Simulation summary

According to HSE06+D3(BJ), Hf3Ti2S5Se5 (space group Cm, #8) (-3% biaxial strain in (010), no Poisson relaxation) has a calculated electronic band gap of 0.44 eV. At the DFT (r2SCAN) level, Ta3Mo5 (space group R32) shows a reflectance at 589 nm of 64.43 %, a n at 193 nm of 1.552 and an optical extinction coefficient at a wavelength of 193 nm of 3.052. At the hybrid DFT (HSE06) level, ThZrTiO6 (space group Cm) (-0.8% uniaxial strain along [100]) shows a distance from Th to its farthest first-shell neighbor of 2.356 Å and an average strain perpendicular to the loading direction of 0.276 %. According to GW (G₀W₀@r2SCAN), Ge6H22N2O6P2 (space group P21/c) has a calculated E_g (direct) of 6.158 eV.